When Os2Sb2TeS (P-1) is calculated with PET-MAD-S 1.6 (machine-learned potential), the formation energy is -0.19 eV per atom.
When a two-dimensional crystal of TeP2O6F2 (P-3) (1 monolayer) is calculated with PBEsol+D3(BJ) (remark: doubtful: it includes the strain energy of another functional's geometry), the formation energy is -1.98 eV per atom.
When V3Mo (Cmcm) is calculated with PET-OMat-S (machine-learned potential), the formation energy is -0.07 eV per atom.
When ordered Sr0.5Ca0.5SeS (Pnc2) is calculated with WC (remark: doubtful: it includes the strain energy of another functional's geometry), the formation energy is -1.38 eV per atom.